Calculated properties

At the r²SCAN level, H diffusion along the coherent interface of Ir(111) with Ru(0001) (1:1 lattice match, 0° rotation, strains of 0.5% and 0.5% in Ru) (remark: this method missed its lab check; an idealized interface; the defect probably lies lower away from the interface) shows an energy of the interstitial H above the most stable state of H there of 0.00 eV.